Simulation summary

When Na$_{4}$AuIBrCl [P2/m] is calculated with DFT-PBEsol, the static dielectric constant κ is 7.7.
When thortveitite (Sc$_{2}$Si$_{2}$O$_{7}$) [C2/m] (+3% biaxial strain in the (100) plane) is calculated with r²SCAN+D3(BJ)-ATM, the static dielectric constant κ is 10.2.